When N on O's site next to W on Hf's site in HfZrO4 (space group Pc) (polar orthorhombic phase, Hf and Zr in alternate (001) planes, charge -1, spin 1, on the O site with 2 Hf and 2 Zr at a mean 2.19 Å, about C1 symmetry, nucleus: N with 1 W at 2.05 Å, 2 Zr at 2.09 to 2.18 Å and 1 Hf at 2.19 Å, part of the defect, 2.05 Å from the atom with the most spin) is calculated with HSE, the ¹⁴N isotropic hyperfine coupling constant is -1.74 MHz, the dipolar hyperfine coupling T of ¹⁴N (A∥ = A_iso + 2T) is -1.06 MHz, the ¹⁴N NQCC is 1.22 MHz, the quadrupolar asymmetry parameter ηQ is 0.32, the spin density integrated over the atom's Voronoi cell is 0.069 electrons and the site-projected net spin of s character (PAW sphere) is -0.001 electrons.

We ran LC-ωPBE-D3(BJ)/SMD//B3LYP-D4 with no outer waters and a literature proton hydration energy on the aqueous equilibrium [Te(C3H2O4)(OH)5]⁻ ⇌ [TeO(C3H2O4)(OH)4]²⁻ + H⁺ (ligand, in any protonation state: malonate) (remark: the same calculation in ωB97M-V/SMD missed its lab check; the method's mean absolute error on like measurements is 4.1 log units) and found that its pK_a at 25 °C is 10.0.